r2SCAN predicts that triclinic MgZn4Ga2 (P-1) has a reflectance (450 nm) of 78 %, a reflectance (550 nm) of 79 %, a reflectance (633 nm) of 78 % and a reflectance (650 nm) of 78 %. r2SCAN gives HfRhZn11 (C2/m) a reflectance (450 nm) of 52 %, a reflectance (550 nm) of 54 %, a reflectance (633 nm) of 56 % and a reflectance (650 nm) of 58 %. r2SCAN predicts that monoclinic Sr3Ga2Ge2 (C2/m) has a reflectance (450 nm) of 43 %, a reflectance (550 nm) of 42 %, a reflectance (633 nm) of 39 % and a reflectance (650 nm) of 40 %. r2SCAN gives orthorhombic Co2Al (Cmcm) a reflectance (450 nm) of 46 %, a reflectance (550 nm) of 50 %, a reflectance (633 nm) of 54 % and a reflectance (650 nm) of 55 %.